Calculated properties

At the B3LYP-D4/C-PCM with no outer waters level, aqueous [Ir(C2H4NO2)(H2O)4]²⁺ (octahedral, singlet, ligand bound by 1 amine N and 1 carboxyl O; ligand, in any protonation state: glycinate) shows an Ir–O(carboxyl) distance of 2.013 Å, a bond length d(Ir–N) to the amine donor of 2.047 Å, a shortest Ir–OH2 bond length of 2.066 Å and a longest Ir–OH2 bond length of 2.115 Å.